DFT results

| Formula | Functional | Remark | Reaction energy with each species adsorbed separately [eV] |
|---|---|---|---|
| oxygen atom transfer from adsorbed MoO((CH3)3CN) to the Mo(111) surface leaving adsorbed Mo((CH3)3CN) | RPBE//rev-vdW-DF2 | this method puts whole depositions too far uphill | 0.73 |